Calculations on the reaction Si-H* + HfCl4 → Si-HfCl3* + HCl (ligand exchange on a hydrogen-ended surface) on Si(110) whose outermost Si atoms each hold one H (1.25 nm² cell) with r²SCAN+rVV10 yield a length of the newly formed Hf-Si bond in the product of 2.67 Å.